PBE+D3(BJ) predicts that trigonal ordered AlTe0.5Se0.25S0.25 (space group P3m1, #156) (under 2 GPa pressure) has a calculated band gap of 0.70 eV.